HSE06-D3(BJ)//r²SCAN+rVV10 predicts that the reaction O-H* + MoO2Cl2 → O-MoO2Cl* + HCl at a full inhibitor layer of butanethiol (bound by BuSH + OH* → C4H9S* + H2O; 3.8 per nm²) on (-111) facet of monoclinic HfO<sub>2</sub> bearing 2.3 terminal and 2.3 bridging hydroxyl (OH) groups per square nanometer (1.31 nm² supercell) (remark: not checked against measurements; from a constrained structure, not a true saddle; the inhibitors move aside, over an unknown barrier; the products lie above the transition state) has an E<sub>TS</sub> − E(separated reactants) of 0.02 eV and an inhibitor-induced shift in transition-state energy (inhibited minus uninhibited surface, each at its best site) of 2.01 eV.
transition-state theory on optB88-vdW//r²SCAN+rVV10 predicts that dicarbonyl(methylcyclopentadienyl)(nitrosyl)molybdenum adsorbed on a full inhibitor layer of (dimethylamino)trimethylsilane (bound by SiMe3(NMe2) + H* → SiC3H9* + C2H7N; 2.8 per nm²), less one molecule per cell, on amorphous SiO<sub>2</sub> with 4.1 OH per 100 Å² of surface (1.45 nm² supercell) (remark: not checked against measurements; one patch of a glass that a learned potential made; the slab has a lower form; with estimated vibrations) has a k<sub>B</sub> T² d ln k<sub>des</sub>/dT for molecular desorption at 250 °C of 0.84 eV, a log10 k<sub>des</sub> (k<sub>des</sub> in s⁻¹) for desorption of the intact molecule at 150 °C of 7.9, a log10 k<sub>des</sub> (k<sub>des</sub> in s⁻¹) for desorption of the intact molecule at 250 °C of 9.8 and a log10 k<sub>des</sub> (k<sub>des</sub> in s⁻¹) for desorption of the intact molecule at 350 °C of 11.1.
transition-state theory on r²SCAN+rVV10 predicts that the reaction [C5H7O2]* + Mo(C6H6)2 → [C5H7O2]Mo(C6H6)* + C6H6 at a full inhibitor layer of acetylacetone (enol) (bound by Hacac → C5H7O2* + ½ H2; 3.4 per nm²), less one molecule per cell, on clean (100)-oriented TiN surface (at a gas pressure of 10 Pa, in a 1.78 nm² simulation cell) (remark: not checked against measurements; its electronic state is in doubt; the top may be a constrained point on the way into the layer; with estimated vibrations) has an activation energy of the reaction from the adsorbed state, from the local Arrhenius slope at 250 °C of 1.27 eV and a log10[k(250 °C)/s⁻¹] for the adsorbed precursor state reacting of 0.5.
transition-state theory on rev-vdW-DF2//r²SCAN+rVV10 gives the reaction MoCl5 → MoCl4* + Cl* at a full inhibitor layer of pinacolborane (bound by HBpin → BC6H12O2* + ½ H2; 2.7 per nm²) on bare W(110) (1.48 nm² cell, gas at 10 Pa) (remark: not checked against measurements; each molecule is taken to wait as the bound ion; from a constrained structure, not a true saddle; its electronic state is in doubt; the inhibitors move aside, over an unknown barrier; the rate leaves out the wait in a deeper state, so may be far too fast; the top may be a constrained point on the way into the layer; with estimated vibrations) a log10(k<sub>rev</sub>/s⁻¹) at 400 °C of -8.7 and a log10 of the probability of reaction per gas-surface collision at 400 °C of -2.1.
optB88-vdW//r²SCAN+rVV10 gives the reaction [C4H10O3Si]H* + HfCp(NMe2)3 → [C4H10O3Si]Hf(C5H5)(NMe2)2* + HNMe2 (HfCp(NMe2)3 = (cyclopentadienyl)tris(dimethylamido)hafnium) at a full inhibitor layer of butyltrihydroxysilane (bound by Si(nBu)(OH)3 → SiC4H11O3* + ½ H2; 5.1 per nm²), less one molecule per cell, on bare Ru(0001) (1.57 nm² cell) (remark: not checked against measurements; an unconfirmed saddle; the reference layer relaxed to a lower form) an E<sub>TS</sub> − E(separated reactants) of 0.38 eV and an activation barrier from the adsorbed state of 1.32 eV.
r²SCAN+rVV10 predicts that the reaction Ru(PhEt)* + H2 → RuH(PhEt·H)* on amorphous Si3N4 with 4.3 NH2 and 4.3 NH per nm², carrying the product of Ru(PhEt)(Et-chd) → Ru(PhEt)* + Et-chd (1.16 nm² cell) (remark: not checked against measurements; a lower path may exist; a spin crossing wasn't calculated; its edge-sharing tetrahedra may be unusually reactive; one patch of a glass that a learned potential made; the precursor's own reaction is doubtful; the reference surface relaxed to a lower form; the slab has a lower form; the surface rearranged as it relaxed) has an E<sub>TS</sub> − E(separated reactants) of 0.27 eV and a greatest barrier out of a local minimum on the reaction path of 1.79 eV.
transition-state theory on rev-vdW-DF2//r²SCAN+rVV10 predicts that the reaction [C2H3O2]* + HfCp2Me2 → Me* + [C2H3O2]Hf(C5H5)2Me* (HfCp2Me2 = bis(cyclopentadienyl)dimethylhafnium) at a full inhibitor layer of acetic acid (bound by AcOH → C2H3O2* + ½ H2; 6.7 per nm²) on bare Cu(111) (1.48 nm² cell, gas at 10 Pa) (remark: not checked against measurements; a product has no bond to the surface, and might desorb; with estimated vibrations) has a log10 of the site-normalised net rate (s⁻¹) at 150 °C, parallel reactions not considered of -21.7, a log10 of the site-normalised net rate (s⁻¹) at 250 °C, parallel reactions not considered of -17.9 and a log10 of the site-normalised net rate (s⁻¹) at 350 °C, parallel reactions not considered of -15.3.